DFT results

crystal	method	remark	log10 of the maximum achievable doping in cm⁻³
lithium-doped ZnTe containing 20 mol% CdTe, with a dopant concentration of 10^18.9 cm⁻³, grown at 950 °C and anion share 1	VASP (PBEsol)	in holes, at the solubility limit	20.12
germanium-doped GaSb with a dopant concentration of 10^20.45 cm⁻³, annealed at 350 °C after growth at 520 °C, an anion share of 0 and a hydrogen partial pressure of 10^−3 bar	VASP (PBEsol with hybrid band edges)	in holes, at the solubility limit	20.16
GaAs with 10^19.3 zinc dopant atoms per cubic centimetre, synthesized at 1000 °C with the anion share set to 0.5	HSE (33% exact exchange) defect and phase energies in mass action	in holes, at the solubility limit	20.22
GaAs, doped with 10^19.12 cm⁻³ Zn, grown at 1000 °C with anion share 0.2	our DFT code (r2SCAN)	in holes, at the solubility limit	20.45
GaSb with 10^19 zinc dopant atoms per cubic centimetre, synthesized at 450 °C with the anion share set to 0.5	HSE (33% exact exchange) defect energies in mass action	in holes, at the solubility limit	20.30
GaAs with 10^19.65 beryllium dopant atoms per cubic centimetre, synthesized at 850 °C with the anion share set to 0.5	HSE (33% exact exchange) defect energies in mass action	in holes, at the solubility limit	20.03
SnO with 10^19.6 lithium dopant atoms per cubic centimetre, synthesized at 680 °C with the anion share set to 1	HSE (33% exact exchange) defect energies in mass action	in holes, at the solubility limit	19.57
SnS with 10^18.5 thallium dopant atoms per cubic centimetre, synthesized at 300 °C with the anion share set to 1	HSE (33% exact exchange) defect energies in mass action	in holes, at the solubility limit	18.93
WS2, doped with 10^20.62 cm⁻³ P, grown at 1100 °C with anion share 0.75 and 10^0 bar of hydrogen	VASP (PBEsol)	hydrogen from H2 or its compound with the anion, whichever gives it the lower chemical potential; in holes, at the solubility limit	17.92
Ge, doped with 10^20.44 cm⁻³ Ga, grown at 900 °C	HSE (25% exact exchange in Si, 33% in Ge) defect energies with mass action	in holes, at the solubility limit	20.72
GaSb, doped with 10^20.38 cm⁻³ Si, grown at 700 °C with anion share 0	our DFT code (r2SCAN)	in holes, at the solubility limit	20.50
Na/Cl co-doped CdTe (Na: 10^20.2 cm⁻³, Cl: 10^17 cm⁻³, growth temperature: 400 °C, anion share: 0.3)	VASP (PBEsol)	in holes, at the solubility limit	14.61
GaSb incorporating 40% AlSb and 10^18.9 zinc atoms per cm³, grown at 440 °C with anion share 0.5 under a hydrogen pressure of 10^−3 bar and subsequently heat-treated at 350 °C	VASP (PBEsol)	in holes, at the solubility limit	20.36
BP with 10^18.5 beryllium dopant atoms per cubic centimetre, synthesized at 1100 °C with the anion share set to 1	VASP (PBEsol)	in holes, at the solubility limit	18.55
4H-SiC crystal grown in hydrogen (10^−1 bar, 1500 °C, anion share 0.1) with Al incorporated at 10^17.8 cm⁻³ and then heat-treated at 1200 °C	VASP (PBEsol with hybrid band edges)	hydrogen from H2 or its compound with the anion, whichever gives it the lower chemical potential; in holes, at the solubility limit	16.32
BAs, doped with 10^18.85 cm⁻³ Be, grown at 900 °C with anion share 0.5 and 10^−1 bar of hydrogen, annealed at 700 °C	HSE06 (33% exact exchange in cubic BN) defect energies in mass action	in holes, at the solubility limit	19.02
GaSb incorporating 40% AlSb and 10^18.6 magnesium atoms per cm³, grown at 450 °C with anion share 0.5 under a hydrogen pressure of 10^−3 bar and subsequently heat-treated at 350 °C	VASP (PBEsol with hybrid band edges)	in holes, at the solubility limit	18.34
WS₂ with 10^19.6 tantalum dopant atoms per cubic centimetre, synthesized at 600 °C with the anion share set to 0	our DFT code (r2SCAN)	in holes, at the solubility limit	20.43
SnSe grown in a hydrogen ambient (10^0 bar, 700 °C, anion share 1) with Na at a doping level of 10^19.6 cm⁻³	VASP (PBEsol)	in holes, at the solubility limit	20.87
ZnTe with 10^16.9 arsenic dopant atoms per cubic centimetre, synthesized at 700 °C with the anion share set to 0.5	our DFT code (r2SCAN)	in holes, at the solubility limit	19.79
Cu₂O with 10^15 nitrogen dopant atoms per cubic centimetre, synthesized at 950 °C with the anion share set to 1	our DFT code (r2SCAN)	in holes, at the solubility limit	20.35
P/Cl co-doped CdTe (P: 10^18.3 cm⁻³, Cl: 10^17 cm⁻³, growth temperature: 625 °C, anion share: 0.8)	our DFT code (r2SCAN)	in holes, at the solubility limit	17.79
CuGaSe2, doped with 10^19 cm⁻³ Be, grown at 850 °C with anion share 1 and copper share 1	VASP (PBEsol with hybrid band edges)	in holes, at the solubility limit	18.20
germanium-doped GaAs with a dopant concentration of 10^17.85 cm⁻³, annealed at 350 °C after growth at 1000 °C, an anion share of 0 and a hydrogen partial pressure of 10^−3.5 bar	our DFT code (r2SCAN)	in holes, at the solubility limit	20.43